## Li4Ti11B6O12 (space group P321)
r2SCAN meta-GGA results
remark: the magnetic order is undecided
net magnetic moment: 0.01 μB/atom

## CsThTe4 (space group Cmcm)
r2SCAN+rVV10 results
volume: 40.9 Å³/atom

## LaPt2Au3 (space group Imm2), element: La
PET-MAD, harmonic (on a structure that the potential relaxed and DFT didn't) results
lowest optical phonon at Γ (negative if imaginary) by a learned potential: 37 cm⁻¹
highest phonon at Γ without the LO shift by a learned potential: 211 cm⁻¹
lowest phonon among the waves that double the cell (negative if imaginary) by a learned potential: 29 cm⁻¹
most imaginary phonon (negative, or 0 if there is none) by a learned potential: 0 cm⁻¹
top of the phonon spectrum by a learned potential: 211 cm⁻¹
mean phonon frequency by a learned potential: 91 cm⁻¹

## ZrTa2Tc2Ru (space group Cmmm)
r2SCAN meta-GGA results
net magnetic moment: 0.00 μB/atom

## ErMg3 (space group Pm-3m)
DFT (PBEsol) results
mean linear thermal expansion at 300 K in the full quasi-harmonic approximation by PBEsol: 18.3 10⁻⁶/K
share of the other modes' expansion at 300 K that stiffening modes cancel, by PBEsol: 0.0 %

## K4S3Cl2 (space group Pmc2_1)
DD-r2SCANH results
excess of the least direct gap over the band gap by DD-r2SCANH: 0.06 eV

## Zn2H4C(CO3)2 (space group Cm)
DFT (PBEsol) results
volume: 9.8 Å³/atom

## LaBiI2F (space group P3m1)
r2SCAN meta-GGA results
calculated band gap: 0.52 eV